Computed values

Crystal & Symmetry & System & Theory & Remark & Result \\
\hline
amorphous oxide with a metal composition of In:Ga:Zn = 2:1:1 & - & O atom (of those within 4 Å) whose 1s level changes most at an O vacancy (charge +2) & r²SCAN with a full core hole & such values missed their lab check; a learned potential made the glass; some sites aren't minima in HSE06; some sites include a lasting rearrangement of the glass & E$_{onset}$(defect) − E$_{onset}$(defect-free) for the O K edge of the same atom, averaged over 34 sites -0.07 eV; ΔE$_{onset}$ (O K-edge XAS, same atom with defect minus without, min over 34 sites) -1.05 eV; ΔE$_{onset}$ (O K-edge XAS, same atom with defect minus without, max over 34 sites) 0.59 eV; site-to-site variation in the shift of the oxygen K-edge onset (1σ, 34 sites) 0.39 eV; O K-edge XANES onset energy shift with respect to the same atom in the defect-free host, averaged over the 4 sites where the absorber is bonded to 2 In and 1 Ga -0.17 eV; average defect-induced shift in the absorption onset of the O K edge, same atom with and without the defect, for the 4 absorbing sites bonded to 2 In, 1 Ga and 1 Zn 0.02 eV \\
hexagonal La2O3 & P-3m1 & Hf on La's site next to Hf on La's site, charge +1, spin 1/2, about C1 symmetry, nucleus: La with 7 O at 2.39 to 2.63 Å, 4.01 Å from the atom with the most spin & HSE06 & this charge is never the stable one; the isotropic part lacks core polarization & ¹³⁹La isotropic hyperfine coupling constant 20.0 MHz; anisotropic ¹³⁹La hyperfine coupling constant b (A∥ = a + 2b) 0.52 MHz \\
amorphous LaAlO$_3$ network & - & reaction Al-O + CH3OH → Al-OCH3 + H-O of one molecule with one Al-O bond, at one 1.72 Å bond picked as typical, with the attacked Al bonded to 4 O, and the leaving O to 1 Al and 2 La at angles of 127° and 127° to the bond, in the product & r²SCAN+rVV10 & a learned potential made the glass; other bonds change too; the molecule splits at another bond first; the attacked bond doesn't fully break & leaving-group distance d(Al–O_lg) at the attacked Al 1.90 Å; distance from the molecule-derived O to the attacked Al site 1.89 Å; separation between the incoming molecule's O and the transferred H 2.30 Å; distance between the leaving O and the transferred H 0.97 Å \\
monoclinic HfO2 & P21/c & Zr on Hf's site next to interstitial H, charge 0, spin 1/2, about C1 symmetry, nucleus: Hf with 7 O at 2.06 to 2.25 Å, 3.23 Å from the atom with the most spin & PBEsol on HSE06 geometries & this charge is never the stable one & local spin population from Voronoi analysis 0.096 electrons \\
silanol-terminated SiO$_2$ (α-cristobalite, (101) face) with 4.9 single ≡Si–OH sites per nm² & - & C atom (in a molecule with no bond to the surface; bonded to 2 H, N and C; one of 2 alike) of intact adsorbed HNEt2, coverage 0.61 per nm² & r²SCAN on r²SCAN+rVV10 geometries & at best metastable, as a reacted form is lower & ground-state Bader charge of C 0.42 e; Bader atomic charge q(C) in the core-hole final state, hole charge counted -0.74 e; adsorbate Bader electron gain in the core-hole state (overstates charge transfer) 0.07 \\
amorphous oxide with a metal composition of In:Ga:Zn = 2:1:3 & - & O atom (bonded to 1 In, 1 Ga and 1 Zn at 1.84 to 2.09 Å), defect-free, quenched sample 6 & LAK on r²SCAN geometries & such values missed their lab check; a learned potential made the glass & NQCC C_Q for ¹⁷O 3.94 MHz \\
MnCl$_2$(10$\bar{1}$4) surface & - & reaction Mn* + 2 Cl* + 2 CNCH3(g) → Mn vacancy + MnCl2(CNCH3)2(g) at a top Mn atom (originally bonded to 5 Cl), 1.58 nm² cell & rev-vdW-DF2//r²SCAN+rVV10 & not checked against measurements & ΔE$_{rxn}$ per atom removed (overall reaction) 0.50 eV \\
clean (10$\bar{1}$0)-oriented InN surface & - & reaction GeH4(g) → GeH3* + H* (dissociative adsorption; GeH3 goes to the N atom and H to the In atom) at two top atoms that face each other across a trough (bare In and bare N), 1.61 nm² cell & r²SCAN+rVV10 & not checked against measurements & adsorption energy before reaction, E(adsorbed) − E(separated) -0.46 eV; E(product) − E(separated reactants) -1.52 eV \\
adsorbed Cl atom on the Si-terminated CoSi$_2$(111) surface precovered with 3.6 CO/nm² & - & 1.12 nm² cell & r²SCAN+rVV10//rev-vdW-DF2 & the same calculation in rev-vdW-DF2 missed its lab check on clean surfaces & E$_{ads}$ (negative if bound) -3.25 eV; E$_{ads}$ − E$_{ads}$(clean surface), positive if weaker 0.12 eV \\
rutile tin dioxide & - & Ca$_{\mathrm{Sn}}$ defect, net spin 3 μB at charge +1 and 2 μB at charge 0 & HISS & the spin is unsure; such values missed their lab check & emission bandwidth at 0 K for electron capture by a center of charge +1 0.55 eV \\
Ir(CH$_2$CHCH$_2$)(CO)$_3$–purge–SiH$_2$I$_2$–purge sequence for thermal ALD of IrSi on the Si-terminated IrSi(011) substrate (lattice constants b < a < c) & - & doses: 10 Pa for 2 s then 100 Pa for 10 s, with 5 s purges & a mean-field microkinetic model on optB88-vdW//rev-vdW-DF2 (worse than guessing on published processes) & this model missed its lab check; growth from the precursor alone may be false; the model has no sink for the precursor's carbon, so any that stays limits growth; some by-products' volatility is assumed; no growth of IrSi; that may be false, as this functional puts deposition too far uphill & net Ir deposition per ALD cycle at 100 °C 0.00 atoms/nm²; net Si deposition per ALD cycle at 100 °C 0.00 atoms/nm² \\
indium zinc oxide (amorphous, 1 In per 1 Zn) & - & O atom (bonded to 2 In and 2 Zn; 3.47 Å from the defect) at interstitial H (charge -1; as a hydroxyl; nearest metals Zn at 2.5 Å, Zn at 2.6 Å, Zn at 2.7 Å, In at 2.9 Å and Zn at 3.2 Å) & r2SCAN & not checked against measurements; a learned potential made the glass; it may ionize in a larger cell; metals trap two of the electrons, and in HSE06 such forms are almost never as stable as charge +1; without the cell's charged background, about 0.2 eV higher per unit of positive charge; with the core hole its sign may differ & O 1s binding energy shift in the initial-state approximation, relative to the O mean in the pristine film -0.18 eV; O 1s BE shift (initial state only, same atom, defective minus pristine) 0.02 eV \\
wurtzite GaN & P63mc & K on Ga's site, charge 0, spin 1, about Cs symmetry, nucleus: Ga with 4 N at 1.94 to 2.00 Å, 4.95 Å from the atom with the most spin & HSE06 & the isotropic part lacks core polarization & ⁶⁹Ga isotropic hyperfine coupling -3.58 MHz; axial hyperfine coupling constant b of ⁶⁹Ga (with A∥ = a + 2b) 0.16 MHz \\
binding of CH$_2$N$_5$⁻ to [Au(CH$_2$N$_5$)(H$_2$O)] in water to give [Au(CH$_2$N$_5$)$_2$]⁻ and H$_2$O & - & ligand, in any protonation state: 5-aminotetrazolate & LC-ωPBE-D3(BJ)/SMD//B3LYP-D4 with no outer waters & the same calculation in ωB97M-V/SMD missed its lab check; the method's mean absolute error on like measurements is 10.4 log units & lg K for complex formation at 25 °C 13.7 \\
α-alumina & R$\bar{3}$c & Hf$_{\mathrm{Al}}$–Vac$_{\mathrm{Al}}$ center, charge -3, spin 1/2, about C1 symmetry, nucleus: Hf with 6 O at 1.91 to 2.26 Å, part of the defect and with the most spin & DD-PBE0 on HSE06 geometries & hardly checked against measurements for such a metal; the orbital term is left out, and may be large; the isotropic part lacks core polarization & ¹⁷⁷Hf isotropic hyperfine parameter a$_{iso}$ -132 MHz; axial part (A∥ − A$_{iso}$)/2 of the ¹⁷⁷Hf hyperfine tensor -20.3 MHz \\
Si on W's site beside a vacancy of Se in free-standing monolayer 2H-WSe2 & - & - & rev-vdW-DF2 & a lower bound, as the guest's own compounds aren't counted; not checked against measurements & neutral defect formation energy (W-rich, Si from diamond-structure Si) 4.11 eV; neutral defect formation energy (Se-rich, Si from diamond-structure Si) 3.37 eV \\
aluminum nitride & - & Co$_{\mathrm{i}}$ defect, charge +1, 2 unpaired electrons, no free-carrier scattering, 1e20 defects/cm³, averaged over directions & PBEsol (partly with r²SCAN force constants) + T-matrix and Boltzmann transport & the same calculation in r2SCAN missed its lab check on dopants that give free carriers; the defect's scattering is probably a little low; leaves out scattering by the defect's spin or reorientation & LTC at room temperature with a 20 nm boundary MFP 26.9 W/m·K; LTC at room temperature with a 100 nm boundary MFP 54.1 W/m·K; LTC at room temperature with a 1000 nm boundary MFP 88.9 W/m·K \\
rhodium & Fm$\bar{3}$m & freestanding (111) thin film (t = 3.08 nm), 14 atomic layers, with 8 O atoms/nm² adsorbed in an ordered layer on the top face & r2SCAN & - & adsorption height of O relative to the highest film atom 1.16 Å; shortest O(ads)–Rh interatomic distance 1.96 Å \\
clean (101)-oriented anatase-type TiO$_2$ surface & - & Cl atom (bonded to Zr) of intact adsorbed ZrCl4, coverage 0.86 per nm² & HSE06 ΔSCF on r²SCAN+rVV10 geometries & not checked against measurements & Cl 2p3/2 core-level shift (CLS) from the line of Cl bound to Zr in gas-phase ZrCl$_4$ -2.55 eV \\
indium gallium oxide (amorphous, 1 In per 2 Ga) & - & O atom (neighbours Ga at 1.87 Å (which has 4 O), In at 2.11 Å (5 O), In at 2.19 Å (6 O); 2.53 Å from the defect) at an O vacancy (charge +2; the missing O was bonded to 3 Ga; nearest metals Ga at 1.9 Å, Ga at 2.2 Å, Ga at 2.6 Å, In at 2.8 Å and Ga at 3.1 Å) & HSE06 ΔSCF on r²SCAN geometries & not checked against measurements; a learned potential made the glass; includes a lasting rearrangement of the glass; without the cell's charged background, about 0.2 eV higher per unit of positive charge & O 1s core-level shift (CLS) from the mean O binding energy in the pristine film 0.32 eV \\
vanadium nitride & P$\bar{6}$m2 & Rh$_{\mathrm{N}}$ defect, rich limits set by the pure elements or spontaneous vacancies, ignoring other compounds & r2SCAN & not checked against measurements; may not be converged with the cell's size & solution energy of Rh under V-rich conditions, relative to bulk Rh 6.65 eV; solution energy of Rh under N-rich conditions, relative to bulk Rh 9.35 eV \\
wurtzite-type AlN with zinc substituted on 16.7% and hafnium on 16.7% of the cation sites & - & (0001) film at +1% biaxial strain, one quasi-random Al32Zn8Hf8N48 cell, uniform polarization reversal through the layered hexagonal structure & r²SCAN+rVV10 & - & transition-state cell volume normalized per cation site 20.76 Å³; ratio of lattice constants c/a at the transition state 1.402; calculated band gap (at the transition state) 1.2 eV \\
clean GaAs(001)-c(4×4)β & - & reaction GeH4(g) → GeH3* + H* (dissociative adsorption) at the two atoms of one dimer (bare As and bare As), the dimer is the middle one of its block, 1.28 nm² cell & HSE06-D3(BJ)//r²SCAN+rVV10 & not checked against measurements; other bonds change too & E(product) − E(separated reactants) 0.38 eV \\
adsorbate-free Au(111) surface & - & ordered monolayer of the sulfonic acid C12H26O3S (R-SO3H → RSO3* + ½ H2, R = dodecyl), 3.92 molecules per nm², 2 per cell & BEEF-vdW on rev-vdW-DF2 geometries & not checked against measurements; without the herringbone reconstruction & SAM formation energy per molecule vs the unfunctionalized surface and gas-phase precursor (negative if exothermic) -0.46 eV; work function of the surface without the monolayer 5.39 eV \\
a single Sn adatom on Pt(111) & - & unreacted with the surface & PBEsol & the same calculation in r2SCAN+rVV10 missed its lab check; the program warned about an electronic state & energy gain on adsorption of an isolated atom, E(slab) + E(free atom) − E(adatom/slab) 5.41 eV \\
SiH$_2$I$_2$ + CH$_3$CH(CH$_3$)OH → SiHI$_2$OCH(CH$_3$)$_2$ + H$_2$ (gas-phase protonolysis) & - & - & ωB97X-D3(BJ) & - & bond length r(Si–H) (reactant 1, reacting bond) 1.48 Å; Mayer bond order of the reacting Si-H bond in the first reactant 0.94; first reactant's Hirshfeld charge on silicon 0.24 e; d(H–O) of the reacting bond in the second reactant 0.96 Å; Mayer bond index for the H-O bond that reacts in the second reactant 0.98 \\
TiTaN$_2$ & I4$_1$/amd & Cd$_{\mathrm{Ta}}$ defect, an ordered alloy & r2SCAN & not checked against measurements & solution energy of Cd relative to bulk Cd and bulk Ta 3.50 eV \\
near-interfacial V_O defect with one H atom added, a-La$_2$O$_3$ on a-SiO$_2$ & - & 0.5 Å into the amorphous La2O3 from interface 1 & TASK & one site in one model; a metastable level in HSE06; the glass itself may hold the carrier; the passivant doesn't stay bonded at the defect; includes a wider rearrangement of the stack; an unsure charge correction; the same calculation in HSE06 missed its lab check & Fermi level above the amorphous La$_2$O$_3$ VBM at which charge states +2 and +1 have equal formation energy 0.83 eV \\
H-terminated 4H-SiC(0001) with bilayer steps & - & band of the bend of CH bonded to three Si (mixed with the antisymmetric Si-C stretch of CH bonded to three Si; 4 modes per cell) at the reacting site before the step H* + H* → H2(g) (at two neighbouring atoms of a step's edge (C-H and C-H); with very narrow terraces), 2.6 nm² cell & rev-vdW-DF2 & not checked against measurements & IR band intensity per simulation cell (electric field along the surface normal) 22 km/mol \\
Al2Sc & Fd-3m & free-standing 1.16 nm thick (110) film, 9 atomic layers, both faces Al-terminated, 300 K, current along [1-10] & PBEsol on rescaled r²SCAN geometries & not checked against measurements & ballistic electrical conductance per unit width with a rigid -0.2 eV shift of the Fermi level 9.04 G₀/nm; ballistic electrical conductance per unit width with a rigid -0.1 eV shift of the Fermi level 8.70 G₀/nm; ballistic electrical conductance per unit width with a rigid +0.1 eV shift of the Fermi level 6.13 G₀/nm; ballistic electrical conductance per unit width with a rigid +0.2 eV shift of the Fermi level 6.89 G₀/nm \\
gas-phase protolysis TaH3Cp2 + HCOOH → TaH2(HCOO)Cp2 + H2 & - & - & transition-state theory with Eckart tunneling on r²SCAN-D4//ωB97X-D3(BJ) & the same calculation in ωB97M-V missed its lab check on rates & decadic logarithm of the reaction rate constant in cm³ per molecule per second at 100 °C in the high-pressure limit -25.1; decadic logarithm of the reaction rate constant in cm³ per molecule per second at 200 °C in the high-pressure limit -22.9; decadic logarithm of the reaction rate constant in cm³ per molecule per second at 300 °C in the high-pressure limit -21.4; decadic logarithm of the reaction rate constant in cm³ per molecule per second at 400 °C in the high-pressure limit -20.3 \\
bulk diffusion of F in Cu & - & - & PBEsol & the same calculation in r2SCAN missed its lab check & substitutional F energy relative to the most stable F site there 0.00 eV; energy of substitutional F paired with an Cu-site vacancy, relative to the lowest-energy F state there 0.59 eV; E(F_i) − E(most stable F state there) 1.00 eV \\